We ran HSE06 ΔSCF on r²SCAN+rVV10 geometries on a C atom (in C10H31N5Ta; bonded to 3 H and N; one of 10 alike) of reacted Ta(NMe2)5 (turned into C10H31N5Ta (with H from the slab, on O)) on hydroxylated monoclinic ZrO2(-111), with 4.5 bridging OH per nm² (coverage 0.75 per nm²) (remark: its lab check passed, but had no case like this; other products may be lower) and found that its C 1s BE (vs. E<sub>vac</sub> of the adsorbate-free surface, one-point calibration to experiment) is 290.45 eV.
We ran RPBE-D3//r²SCAN+rVV10 on HCOOH adsorbed on the clean La<sub>2</sub>O<sub>3</sub>(0001) surface of the hexagonal phase (coverage 0.83 per nm², intact) (remark: at best metastable, as a reacted form is lower in r2SCAN+rVV10; a bond of the surface opens) and found that its ΔE<sub>ads</sub> (negative means binding) is -0.37 eV.
When a gallium dangling bond back-bonded to three N atoms with an O atom added, near the interface of Si<sub>3</sub>N<sub>4</sub> on the polar faces of GaN (0.6 Å into the GaN from interface 1, the Ga face, (0001), of GaN against Si3N4) is calculated with TASK (remark: one site in one model; a metastable level in HSE06; the glass itself may hold the carrier; a lower structure may be missing; the passivant also bonds to other atoms; the defect moves or rebonds away from this site; the same calculation in HSE06 missed its lab check), the thermodynamic charge transition level ε(+1/0) referenced to the GaN valence band maximum is 0.51 eV and the thermodynamic charge transition level ε(0/-1) referenced to the GaN valence band maximum is 0.11 eV.
We ran rev-vdW-DF2 on an ordered monolayer of the carboxylic acid C13H10O2 (R-COOH → RCOO* + H*, R = biphenyl-4-yl, H* on a surface anion) on adsorbate-free wurtzite-structure ZnO(10-10) (2.98 molecules per nm², 1 per cell) (remark: not checked against measurements) and found that its per-molecule reaction energy ΔE<sub>r</sub> (from the uncoated surface and gaseous reactant, ΔE<sub>r</sub> < 0 favorable) is -2.97 eV and its grafting energy per unit area from the vapour onto the ungrafted surface (negative = favourable) is -8.8 eV/nm².
We ran r2SCAN meta-GGA on a vacancy on the Ga sublattice next to S on the O site in monoclinic Ga<sub>2</sub>O<sub>3</sub> (on the Ga site with 4 O neighbours at a mean 1.84 Å and the O site with 4 Ga neighbours at a mean 2.01 Å, net spin 1 μB at charge +2 and 0 μB at charge +1, in a metastable form at charge +2 and +1) (remark: it has rearranged away from the named sites; one charge is never the lowest (negative U); the same atoms are lower as another defect; such energies were too low in their lab check) and found that its E<sub>em</sub> for electron capture at q = +2 (vertical, if radiative) is 0.95 eV.
We ran r²SCAN ΔSCF on r²SCAN+rVV10 geometries on a surface O atom (bonded to H and Si, and to Si of the adsorbate; donating an H bond to O; 0.1 Å below the adsorbate-free surface's top heavy atom) beside intact adsorbed SiF2 on α-quartz SiO<sub>2</sub>(0001) with a geminal silanol density of 9.7 nm⁻² (coverage 0.70 per nm²) (remark: its lab check passed, but had no case like this) and found that its O 1s BE (vs. E<sub>vac</sub> of the adsorbate-free surface, one-point calibration to experiment) is 538.85 eV, its ΔBE(O 1s) vs. the substrate peak is 0.84 eV, its O 1s initial-state shift vs. the substrate line is 0.86 eV and its core-hole screening contribution to the O 1s BE shift relative to the substrate signal is -0.02 eV.
We ran DFT (PBEsol) on the band of the Si-N stretch of NH bonded to Hf and Si (one mode per cell) at the reacting site after the step N-H* + Hf(NMe2)4 → N-Hf(NMe2)3* + HNMe2 on amorphous Si3N4 with 4.3 NH2 and 4.3 NH per nm² (1.2 nm² cell) (remark: not checked against measurements; one small patch, and a learned potential made the glass; the product may have lower forms) and found that its infrared intensity per cell for polarization perpendicular to the surface is 55 km/mol.
We ran LAK on r²SCAN geometries on a Ga atom (bonded to 5 O; 3.46 Å from the defect) at interstitial H (charge -1; as H on metal; nearest metals In at 1.8 Å, In at 2.0 Å, Ga at 3.2 Å, Zn at 3.3 Å and Ga at 3.5 Å) in amorphous multicomponent oxide with In, Ga and Zn cations in a mole ratio of 3:1:1 (remark: such values missed their lab check; a learned potential made the glass; usually not the lowest form at this charge; the sign means little, as η is near 1) and found that its ⁷¹Ga quadrupolar coupling constant C_Q is -13.5 MHz.
When the reaction AlCpI2* → AlCpI* + I* on Al/Cu-terminated θ-CuAl2(101) is calculated with rev-vdW-DF2 (remark: this method missed its lab check; the top lies below the separated reactants or products), the activation barrier relative to the adsorbed reactant is 0.01 eV and the transition-state energy relative to the gas-phase reactant is -1.95 eV.
We ran ωB97M-V//ωB97X-D3(BJ) on the product complex of the gas-phase ligand exchange ReCl5 + SiH2I2 → ReCl4I + SiH2ClI (triplet) (remark: not checked against measurements; strong spin-orbit coupling is left out) and found that its ΔH_298 with respect to the isolated reactants is -40.3 kJ/mol.
When Mn on the Ga site next to Li on the Ga site in hexagonal GaN (charge 0, spin 1, about Cs symmetry, nucleus: Mn with 4 N at 1.71 to 1.84 Å, part of the defect and with the most spin) is calculated with HSE06 hybrid DFT (remark: not checked against measurements; the sign means little, as η is near 1), the C<sub>Q</sub>(⁵⁵Mn) is 18.0 MHz and the η<sub>EFG</sub> is 0.90.
When W diffusion along the (10-12)[1-210] symmetric tilt grain boundary in hcp Ru is calculated with r2SCAN meta-GGA (remark: this method missed its lab check), the E<sub>m</sub> of the substitutional W–Ru vacancy pair along [1-210] is 2.28 eV and the E<sub>m</sub> of the substitutional W–Ru vacancy pair along [10-1-1] is 2.59 eV.